Calculated properties

formula	space group	method	alloy formation enthalpy from the Pmm2 parent compounds MgZn3Se2Te2 and MgZn3S2Te2 [meV per atom]
orthorhombic ordered Mg0.25Zn0.75Se0.125S0.375Te0.5	Fmm2	optPBE-vdW	5.536